Computed values

intermediate IM2 in the attack of HBr on Al(OH)2(H2O)-SbH2 (a molecular model of AlSb) leading to Al–Sb cleavage in water, 3 further explicit waters, etchant at 1 mol/L, its parts already together, a path on which the metal first binds the new group; at this point: with the bond broken and a new group other than water on the metal by ωB97M-V/SMD//B3LYP-D4 -> intrinsic atomic orbital (IAO) charge on the Al center 1.38 e, leaving-antimony IAO charge -0.44 e, WBI of the newly formed Al–Br bond 0.64
reaction H2* + I* → HI* + H* on Si-terminated tetragonal MoSi2(112) by rev-vdW-DF2 (remark: this method missed its lab check) -> transition-state energy relative to the separately adsorbed reactants 0.88 eV
TiO2(101) (anatase, clean surface), C atom (in C2H6N; bonded to 3 H and N; one of 2 alike) of the adsorbed product of the step Hf(NMe2)4 → Hf(NMe2)3* + NMe2*, at a coverage of 0.86/nm² by r2SCAN ΔSCF on r2SCAN+rVV10 geometries (remark: not checked against measurements; the product may have lower forms) -> C 1s XPS chemical shift vs. C bonded to 3 H and one N in gaseous tetrakis(dimethylamido)hafnium -0.48 eV, initial-state contribution to ΔCEBE(C 1s) w.r.t. C bonded to 3 H and N in an isolated Hf(NMe2)4 molecule 0.88 eV, electronic relaxation contribution to the carbon 1s core-electron binding energy shift relative to C bound to 3 H and N in gas-phase Hf[N(CH3)2]4 -1.36 eV
NiAl (Pm-3m), Ti migration by the vacancy mechanism, on Ni's site, paired with a vacancy of Ni by RPBE on r2SCAN geometries (remark: the same calculation in r2SCAN missed its lab check; an upper bound) -> activation energy of diffusion at a fixed vacancy concentration 2.30 eV
an SnS-type monolayer of GeSe, at -2% strain along the armchair axis with the other axis held, in a form with no polar shift, on the polar form's lattice by LDA (remark: not checked against measurements) -> energy relative to the polar phase 11.19 meV per 4-atom cell
Ti(CH3)Cl3* -> Ti(CH3)Cl2* + Cl* on γ-TiAl(110) with Al termination by harmonic transition-state theory on r2SCAN+rVV10//rev-vdW-DF2 (remark: the same calculation in rev-vdW-DF2 missed its lab check on barriers; the slab's lower magnetic state isn't used) -> log10 k_fwd (s⁻¹) at 200 °C 7.1, log10 k_fwd (s⁻¹) at 300 °C 8.2, log10 k_fwd (s⁻¹) at 400 °C 9.0, log10 of the reactive sticking coefficient at 300 °C 0.0
amorphous In-Ga-Zn oxide (In:Ga:Zn = 2:2:1), O atom (of a hydroxyl; neighbours In at 2.24 Å (which has 5 O), In at 2.25 Å (6 O), In at 2.37 Å (6 O); H at 0.993 Å; 0.99 Å from the defect) at interstitial H (charge -1; as a hydroxyl; nearest metals In at 2.6 Å, In at 2.8 Å, In at 2.9 Å, Ga at 3.0 Å and In at 3.1 Å) by r2SCAN (remark: such values missed their lab check; a learned potential made the glass; the structure isn't a minimum in HSE06; metals trap two of the electrons, and in HSE06 such forms are almost never as stable as charge +1; includes a lasting rearrangement of the glass; the sign means little, as η is near 1) -> electric quadrupole coupling constant C_Q of the O-17 nucleus 5.30 MHz, asymmetry parameter of the nuclear quadrupole interaction 0.89
diffusion of the interstitial C along the coincidence interface of tetragonal WSi2(110) with Ti-terminated TiN(111), 4:9 heterointerface supercell, azimuthal angle 0.2°, misfit strain of 1.2% and 0.4% accommodated in TiN by PBEsol (remark: the same calculation in r2SCAN missed its lab check; an idealized interface) -> defect segregation energy, E_seg, from the WSi2 bulk to the boundary (negative for attraction) -3.59 eV
elementary step MoOCl4* → MoOCl3* + Cl* on C2H5-covered Mo(110) with 3.6 preadsorbed C2H5 per nm², surface cell area 1.12 nm² by RPBE//rev-vdW-DF2 (remark: the layer rearranges into a higher form than its reference, and a lower one may exist; an adsorbed state may be short-lived; it may split as it lands; the top lies below the separated reactants or products) -> activation energy (E_a) relative to the adsorbed reactant state -0.01 eV
amorphous InGaZnO4 quenched at 270 K/ps, O atom (neighbours Zn at 1.92 Å (which has 5 O), Zn at 1.97 Å (4 O), In at 2.02 Å (5 O); 3.97 Å from the defect) at an O vacancy holding one H (charge -1; as H on metal; the missing O was bonded to 1 In, 1 Ga and 1 Zn; nearest metals Zn at 1.5 Å, Ga at 2.0 Å, In at 2.8 Å, In at 3.2 Å and Ga at 3.3 Å) by r2SCAN ΔSCF (remark: not checked against measurements; a learned potential made the glass; it may ionize in a larger cell; metals trap two of the electrons, and in HSE06 such forms are almost never as stable as charge +1; without the cell's charged background, about 0.2 eV higher per unit of positive charge) -> O 1s core-level binding energy shift relative to the O average in the defect-free film -0.68 eV
4H-SiC, C-site K (K_C), Wyckoff site 2b, coordination number 4 with Si ligands, mean distance 1.88 Å, optimal growth conditions for this dopant, elemental-referenced chemical potentials -0.28 eV (K) and -0.59 eV (C) by r2SCAN with HSE06 band edges (remark: a lower state may be missing; not converged with the cell's size; not checked against measurements) -> formation energy in the +2 charge state with the Fermi level at the valence band maximum 8.30 eV, formation energy in the +1 charge state with the Fermi level at the valence band maximum 9.74 eV, formation energy in the -1 charge state with the Fermi level at the valence band maximum 14.63 eV, energy of defect formation with the Fermi level at the gap centre 11.31 eV
zinc-blende AlP (F-43m), Al-site C (C_Al), net charge +1 e by r2SCAN -> distance between C and its 4 nearest P neighbours 1.99 angstrom, spring constant along the C–P axis for each of the 4 nearest P atoms 4.1 eV/Å²